[HSE] tetragonal GaIr4MgZn2 [P4/mmm], point defect V(Zn)× (site 2 of 2), 32-atom cell, μ_i = μ_i(pure element) (remark: doubtful: it includes the strain energy of another functional's geometry): defect formation energy = 3.90 eV
[BEEF-vdW] trigonal Se8Sn3V [P-3m1]: volume = 26.5 Å³/atom
[GGA-PBEsol] tetragonal Fe5NbV4 [P4/mmm]: bulk modulus = 244 GPa
[HSE] Ti3Se4 [P63/m], Mo substituting for Ti, 1 in 12 (remark: doubtful: the average over energy may be far from the value at the Fermi level itself, and can even change the other way): density of states within about 0.4 eV of the Fermi level = 0.385 states/eV per atom
[MACE-MPA-0 (machine-learned potential)] Zr2Au2AlGa [P-4m2]: elastic Debye temperature = 256.6 K
[HSE] orthorhombic Al3Ga2P3Sb2(100) surface [Imm2], 8.1 Å thick layer: theoretical band gap = 1.74 eV
[HSEsol] cubic CuS4Se4Zr4(001) surface [F-43m], 10.4 Å thick layer (remark: doubtful: it includes the strain energy of another functional's geometry): surface energy = 0.50 J/m2
[HSE] cubic La4MgRu [F-43m], point defect Mn(Ru), substituted fraction x = 1/4 (remark: doubtful: the moment doesn't fit the electron count, so bands are partly filled on this k-mesh): theoretical gap between filled and empty levels = 0.000 eV, net spin moment of the cell = 2 μB, largest spin moment on one atom = 4.330 μB